DFT results

With PET-MAD-S 1.6 (machine-learned potential), we obtain for TlScTe₂ (#140) a lowest optical phonon frequency at Γ (imaginary shown as negative) of 19.35 cm^-1.

Calculations on ZrMo2ReS8 (P3m1) (+2.4% biaxial strain in the (0001) plane, other dimensions held) with PBE+D3(BJ) (remark: doubtful) yield a density of states within about 0.4 eV of the Fermi energy of 0.274 states/eV per atom.

Calculations on CoWP (Pnma) (+1.8% shear strain between [001] and [100]) with PBEsol yield an E_strain of 1.693 meV per atom and a shear stress σs of 2.533 GPa.

Calculations on BaSrZrTiO6 (P42/mmc) with r2SCAN yield a volumetric mass density of 5.707 g/cc, a mean nearest-neighbor separation of 2.160 Å, a cell length a of 5.744 Å and a unit cell dimension c of 8.115 Å.

Calculations on In₄Cu (#139) (under uniaxial strain of -1.5% in the [100] direction) with PBE yield a theoretical energy band gap of 0.00 eV.

With PET-OMat-S (machine-learned potential), we obtain for NbTaCN (#156) ((0001) biaxial strain, ε = -0.5%) an E_strain of 1.020 meV per atom and a ⟨σ∥⟩ (tension positive) of -3.018 GPa.

With GFN1-xTB (tight binding), we obtain for In5P2As3 (Imm2) a V/N of 27.4 Å^3/atom.

Calculations on Cd₆S₃SeTe₂ (#156) with PBE yield a V/N of 29.9 Å^3/atom.

Experiment gives unstrained CdSe (zincblende, F-43m) a band gap of 1.7 eV (300 K). With GW (G₀W₀@LDA), we obtain for cubic CdSe (#216) (under uniaxial strain of +3% in the [001] direction) a theoretical smallest direct gap of 0.955 eV.

With PBEsol, we obtain for MoTiH (#38) a distance from H to its farthest first-shell neighbor of 1.830 Å.

Calculations on Hf₂PbCaO₆ (#123) with PW91 yield a theoretical energy band gap of 3.10 eV.

Calculations on WBa₃O₆ (#225) with vdW-DF yield a formation energy from the elements of -2.91 eV atom⁻¹.